DFT results

CuInNiPd [Pmmm, orthorhombic] by DFT (LDA) -> bulk modulus 181 GPa
LaCu2AsP [Fmm2] by PET-OMat-S (machine-learned potential) -> ΔE vs. Cmcm order -4.114 meV atom⁻¹
Cs4BiAsO5 [Cm], on the lattice of Cs4BiSbO5 by DFT (PBEsol) -> strong optical absorption onset E_onset at 10 μm⁻¹ 2.757 eV, reflectance at 589 nm 12.67 %, optical constant n at 589 nm 2.105, Im(ñ) at 589 nm 0.000, optical constant n at 193 nm 1.716, Im(ñ) at 193 nm 0.851
NbRu3Si2V [R3m, rhombohedral], +1% biaxial strain in the (0001) plane by MS-PBEl -> theoretical Eg^dir 0.761 eV
Co2Fe9Ni [P4/mmm, tetragonal] by DFT (r2SCAN) -> magnetic moment 2.4 μB/atom
BaCa2Ge4SrZn4 [C2/m, monoclinic] by DFT (r2SCAN) -> E_form -0.6 eV per atom
GeS2SiY4 [Cmmm, orthorhombic] by DFT (PBEsol) -> V/N 22 A^3/atom
CSr3 [Cmme, orthorhombic], at 2 GPa by hybrid DFT (HSE06) -> V/N 33 A^3/atom
K3Ca2F7 [I4/mmm] by evGW@r2SCAN -> theoretical Eg^dir 11.15 eV, median of the optical transition energies 22.27 eV
GeHf2Si2V [Cmmm, orthorhombic] by r2SCAN+SOC -> V/N 16 A^3/atom
Al4Pt2Ru [R3m, rhombohedral] by DFT (r2SCAN) -> V/N 15 A^3/atom
Cl4MnSr [P2/m, monoclinic], on the lattice of CaMnCl4 by DFT (PBEsol) -> magnetic moment 0.8 μB/atom